DFT-r2SCAN run on Y3Pt7Ag2 (space group R-3m, #166) finished: absorption cross section per particle volume (C_abs/V) for a small sphere immersed in water, 400 to 700 nm = 15 μm²/μm³, absorption cross section per particle volume (C_abs/V) for a small sphere immersed in water, 700 to 1350 nm = 4.5 μm²/μm³
DFT-r2SCAN run on Li6MgPb2 (space group P-3m1, #164) finished: absorption cross section per particle volume (C_abs/V) for a small sphere immersed in water, 400 to 700 nm = 12 μm²/μm³, absorption cross section per particle volume (C_abs/V) for a small sphere immersed in water, 700 to 1350 nm = 4.6 μm²/μm³
DFT-r2SCAN run on Zr3CoRu2 (space group P4/mmm, #123) finished: absorption cross section per particle volume (C_abs/V) for a small sphere immersed in water, 400 to 700 nm = 10 μm²/μm³, absorption cross section per particle volume (C_abs/V) for a small sphere immersed in water, 700 to 1350 nm = 4.9 μm²/μm³
DFT-r2SCAN run on SmCuSn (space group P6_3/mmc, #194) finished: absorption cross section per particle volume (C_abs/V) for a small sphere immersed in water, 400 to 700 nm = 19 μm²/μm³, absorption cross section per particle volume (C_abs/V) for a small sphere immersed in water, 700 to 1350 nm = 4.8 μm²/μm³
r²SCAN+rVV10 run on Sn3Se4 (space group C2/m, #12) finished: absorption cross section per particle volume (C_abs/V) for a small sphere immersed in water, 400 to 700 nm = 9.0 μm²/μm³, absorption cross section per particle volume (C_abs/V) for a small sphere immersed in water, 700 to 1350 nm = 8.2 μm²/μm³
DFT-r2SCAN run on CaPd6Sb (space group P4/mmm, #123) finished: absorption cross section per particle volume (C_abs/V) for a small sphere immersed in water, 400 to 700 nm = 16 μm²/μm³, absorption cross section per particle volume (C_abs/V) for a small sphere immersed in water, 700 to 1350 nm = 4.2 μm²/μm³
DFT-r2SCAN run on PuTc2Ge2C (space group P4/mmm, #123) finished: absorption cross section per particle volume (C_abs/V) for a small sphere immersed in water, 400 to 700 nm = 13 μm²/μm³, absorption cross section per particle volume (C_abs/V) for a small sphere immersed in water, 700 to 1350 nm = 4.6 μm²/μm³
DFT-r2SCAN run on BaSrAgIn (space group Amm2) finished: absorption cross section per particle volume (C_abs/V) for a small sphere immersed in water, 400 to 700 nm = 36 μm²/μm³, absorption cross section per particle volume (C_abs/V) for a small sphere immersed in water, 700 to 1350 nm = 8.5 μm²/μm³
DFT-r2SCAN run on La2RhIn (space group Cmcm, #63) finished: absorption cross section per particle volume (C_abs/V) for a small sphere immersed in water, 400 to 700 nm = 17 μm²/μm³, absorption cross section per particle volume (C_abs/V) for a small sphere immersed in water, 700 to 1350 nm = 7.2 μm²/μm³
DFT-r2SCAN run on Au3Al (space group Immm, #71) finished: absorption cross section per particle volume (C_abs/V) for a small sphere immersed in water, 400 to 700 nm = 19 μm²/μm³, absorption cross section per particle volume (C_abs/V) for a small sphere immersed in water, 700 to 1350 nm = 3.3 μm²/μm³
DFT-r2SCAN run on HfAuZn3 (space group Pnma, #62) finished: absorption cross section per particle volume (C_abs/V) for a small sphere immersed in water, 400 to 700 nm = 12 μm²/μm³, absorption cross section per particle volume (C_abs/V) for a small sphere immersed in water, 700 to 1350 nm = 4.3 μm²/μm³
DFT-r2SCAN run on BaMg2AuGa (space group I4mm, #107) finished: absorption cross section per particle volume (C_abs/V) for a small sphere immersed in water, 400 to 700 nm = 22 μm²/μm³, absorption cross section per particle volume (C_abs/V) for a small sphere immersed in water, 700 to 1350 nm = 4.8 μm²/μm³